DFT results

According to DFT-PBEsol, the SnF3(001) surface in Fm-3m, #225 (film thickness 8.7 Å) has an ionization energy of 7.9 eV.
At the DFT (LDA) level, a 2D slab of SbSe2 in R-3m, #166 (4-layer stack) shows a cleavage energy of 0.3 J/m2.